Calculated properties

Task: estimate the r²SCAN result for Sc2 Zn5 Zr1 in No. 139.
Answer: mean atoms-in-molecules (AIM) charge on Sc 1.39 e, mean atoms-in-molecules (AIM) charge on Zr 1.27 e and mean atoms-in-molecules (AIM) charge on Zn -0.81 e

Task: estimate the r²SCAN result for Fe1 Sc2 Zn6 in No. 12.
Answer: mean atoms-in-molecules (AIM) charge on Sc 1.54 e, mean atoms-in-molecules (AIM) charge on Fe -0.31 e and mean atoms-in-molecules (AIM) charge on Zn -0.46 e